r²SCAN+rVV10 run on atomic Cl adsorbed on amorphous SiO2 with 4.1 F per nm², coverage 0.69 per nm² (remark: one small patch, and a learned potential made the glass; the surface is metastable, as it has a lower form) finished: surface preparation energy (distortion to the adsorption geometry) = 0.01 eV, interaction energy of the strained adsorbate and surface in the distortion/interaction analysis = -0.39 eV, nonlocal dispersion component of E_ads = -0.17 eV, ΔZPVE upon adsorption = 0.01 eV
r²SCAN+rVV10 run on SiMe3Cl adsorbed on Si(100)-(2×1), with one NH2 and one H on each dimer, and every NH2 on the same side of the row, coverage 0.85 per nm², intact finished: surface preparation energy (distortion to the adsorption geometry) = 0.02 eV, E(adsorbate in adsorbed geometry) − E(relaxed free adsorbate) = 0.01 eV, interaction energy of the strained adsorbate and surface in the distortion/interaction analysis = -0.45 eV, nonlocal dispersion component of E_ads = -0.25 eV
r²SCAN+rVV10 run on HfCp2Cl2 adsorbed on Si0.5Ge0.5(100)-(2×1), with one H on each dimer atom, coverage 0.82 per nm², intact (remark: one random arrangement of the alloy) finished: surface preparation energy (distortion to the adsorption geometry) = 0.01 eV, E(adsorbate in adsorbed geometry) − E(relaxed free adsorbate) = 0.02 eV, interaction energy of the strained adsorbate and surface in the distortion/interaction analysis = -0.59 eV, nonlocal dispersion component of E_ads = -0.47 eV
r²SCAN+rVV10 run on Ti(OiPr)4 adsorbed on amorphous HfO2 with 6.7 OH per nm², coverage 0.42 per nm², intact (remark: one small patch, and a learned potential made the glass) finished: surface preparation energy (distortion to the adsorption geometry) = 1.59 eV, E(adsorbate in adsorbed geometry) − E(relaxed free adsorbate) = 1.93 eV, interaction energy of the strained adsorbate and surface in the distortion/interaction analysis = -6.08 eV, nonlocal dispersion component of E_ads = -1.06 eV
r²SCAN+rVV10 run on iPrCpH adsorbed on hydroxylated α-Al2O3(0001), with 15.3 bridging OH per nm², coverage 0.73 per nm², intact finished: surface preparation energy (distortion to the adsorption geometry) = 0.05 eV, E(adsorbate in adsorbed geometry) − E(relaxed free adsorbate) = 0.01 eV, interaction energy of the strained adsorbate and surface in the distortion/interaction analysis = -0.85 eV, nonlocal dispersion component of E_ads = -0.44 eV
r²SCAN+rVV10 run on GaMe3 adsorbed on bare TiN(111), ending in Ti, coverage 1.08 per nm², intact (remark: the slab's magnetism is unchecked; the slab's magnetism is probably much exaggerated; at best metastable, as a reacted form is lower in r2SCAN+rVV10) finished: surface preparation energy (distortion to the adsorption geometry) = 0.08 eV, E(adsorbate in adsorbed geometry) − E(relaxed free adsorbate) = 0.67 eV, interaction energy of the strained adsorbate and surface in the distortion/interaction analysis = -3.04 eV, nonlocal dispersion component of E_ads = -0.51 eV
r²SCAN+rVV10 run on CoCp(CO)2 adsorbed on bare Mo(110), coverage 0.89 per nm², intact finished: surface preparation energy (distortion to the adsorption geometry) = 0.55 eV, E(adsorbate in adsorbed geometry) − E(relaxed free adsorbate) = 4.54 eV, interaction energy of the strained adsorbate and surface in the distortion/interaction analysis = -9.62 eV, nonlocal dispersion component of E_ads = -0.86 eV
r²SCAN+rVV10 run on AlHMe2 adsorbed on β-Si3N4(0001) with 6.0 NH2 and 6.0 NH per nm², coverage 0.67 per nm², intact finished: surface preparation energy (distortion to the adsorption geometry) = 0.41 eV, E(adsorbate in adsorbed geometry) − E(relaxed free adsorbate) = 0.38 eV, interaction energy of the strained adsorbate and surface in the distortion/interaction analysis = -2.43 eV, nonlocal dispersion component of E_ads = -0.25 eV